Computed values

lithium cobalt phosphide (LiCoP) [Pnma], start: r²SCAN; G0W0@r2SCAN; quasiparticle renormalization factor Z at E_F from G₀W₀ on top of r²SCAN: 0.62; G0W0/r2SCAN relative band narrowing at E_F: 12 %; width of the occupied bands in r²SCAN-based single-shot GW: 6.90 eV
ordered ZrNbSi2SbSe0.75S0.25 [P4mm], start: r²SCAN; G0W0@r2SCAN; quasiparticle renormalization factor Z at E_F from G₀W₀ on top of r²SCAN: 0.72; G0W0/r2SCAN relative band narrowing at E_F: -1 %; width of the occupied bands in r²SCAN-based single-shot GW: 15.20 eV